* clean Mo(110) surface after addition of 21.5 H/nm², recoil ejection of Mo from the surface, outward kick perpendicular to the surface on the Mo atom (10 Mo-Mo plus 4 Mo-H surface bonds, 1.17 Å below the top atom), 0.84 nm² supercell at 0 K, one trajectory after 10.13 eV recoil: r2SCAN molecular dynamics maximum attractive force on the departing Mo atom 3.72 eV/Å, upward displacement of the Mo atom at maximum force 2.95 Å, ejection angle from the surface normal as the Mo clears the surface 1 deg, kinetic energy of Mo parallel to the surface at the moment of escape 0.00 eV, E$_k$(slab) when the Mo gets clear of the surface 0.56 eV, displacement of the most displaced slab atom as the molybdenum atom clears the surface 1.50 Å